r2SCAN-L predicts that Pd3PtP2Te6 (P-3m1) (remark: doubtful: it includes the strain energy of another functional's geometry) has a mixing energy relative to Pd2PTe3 and Pt2PTe3 in the P-3m1 structure of 6.014 meV atom⁻¹.